Simulation summary

With LDA, we obtain for Mn3Si (Pm-3m) a magnetic moment of 1.23 μB/atom. With r2SCAN, we obtain for yttrium chromium nitride (Y2CrN) (R-3m, rhombohedral) (+3% biaxial strain in the (0001) plane) a volume of 21.4 Å³/atom.